Zr on W's site in free-standing monolayer 2H-WSe2 was studied in HSE06, where its most stable charge with Fermi level in mid gap equals -1 e, its highest stable charge equals 0.00 e and its lowest stable charge equals -2 e.
Within r2SCAN+rVV10, the cross-layer O_SV_S complex in suspended monolayer 2H-MoS2 is found to have a most stable charge with Fermi level in mid gap of 0.00 e.
Within r2SCAN+rVV10, free-standing 2H-WS2 monolayer with Y at the S site is found to have a most stable charge with Fermi level in mid gap of 0.00 e.
free-standing 2H-MoTe2 monolayer with I at the Te site was studied in r2SCAN+rVV10, where its most stable charge with Fermi level in mid gap equals 1 e.
Within r2SCAN+rVV10, a vacancy of Se in free-standing monolayer MoSSe (Janus 2H) is found to have a most stable charge with Fermi level in mid gap of 0.00 e.
Within dielectric-dependent range-separated hybrid r2SCAN, Ru on Pd's site in free-standing monolayer PdSe2 (pentagonal) is found to have a most stable charge with Fermi level in mid gap of 0.00 e, a highest stable charge of 1 e and a lowest stable charge of -1 e.
Within dielectric-dependent range-separated hybrid r2SCAN, free-standing hexagonal BN monolayer with one N atom replaced by F is found to have a most stable charge with Fermi level in mid gap of 0.00 e, a highest stable charge of 2 e and a lowest stable charge of -1 e.
isolated hafnium adatom on an unsupported 2H-MoSe2 monolayer was studied in rev-vdW-DF2, where its most stable charge with Fermi level in mid gap equals 0.00 e.
F adatom on free-standing phosphorene was studied in dielectric-dependent range-separated hybrid r2SCAN, where its most stable charge with Fermi level in mid gap equals 0.00 e, its highest stable charge equals 1 e and its lowest stable charge equals -1 e.
the C-on-Cl defect in suspended monolayer β-ZrNCl was studied in rev-vdW-DF2 (remark: a further charge may be stable), where its most stable charge with Fermi level in mid gap equals 1 e.
Within r2SCAN+rVV10, tin atom replacing hafnium in a free-standing 1T-HfSe2 monolayer is found to have a most stable charge with Fermi level in mid gap of 0.00 e.
Sn_S in free-standing monolayer penta-PdS2 was studied in r2SCAN+rVV10, where its most stable charge with Fermi level in mid gap equals 0.00 e.
aluminum atom replacing hafnium in a free-standing 1T-HfS2 monolayer was studied in r2SCAN+rVV10, where its most stable charge with Fermi level in mid gap equals -1 e.